Crystal & Method & Result \\
\hline
GaPO₄(0001) on YOF(0001) & r²SCAN+rVV10 with HSE06 band edges & valence-band edge of GaPO₄ above that of YOF -1.82 eV; conduction-band edge of GaPO₄ above that of YOF -1.77 eV \\
Cu₂ZnSiS₄(010) on ThSiO₄(100) & r²SCAN+rVV10 with HSE06 band edges & valence-band edge of Cu₂ZnSiS₄ above that of ThSiO₄ 2.87 eV; conduction-band edge of Cu₂ZnSiS₄ above that of ThSiO₄ -1.24 eV \\
Ca₃BiN(100) on LiTa₃O₈(010) & r²SCAN+rVV10 with HSE06 band edges & valence-band edge of Ca₃BiN above that of LiTa₃O₈ 4.59 eV; conduction-band edge of Ca₃BiN above that of LiTa₃O₈ 0.390 eV \\
Ag₂ZnSiS₄(010) on Si(111) & r²SCAN+rVV10 with HSE06 band edges & valence-band edge of Ag₂ZnSiS₄ above that of Si -1.57 eV; conduction-band edge of Ag₂ZnSiS₄ above that of Si 0.292 eV \\